Simulation summary

Calculations on Cd replacing Al (CdAl) in Al1 Ga2 N3 (#9) (1 of 6 replaced) with PBEsol (remark: doubtful: the moment doesn't fit the electron count, so bands are partly filled on this k-mesh) yield a net spin magnetisation per cell of 0.874 μB and a largest on-site spin moment of 0.142 μB.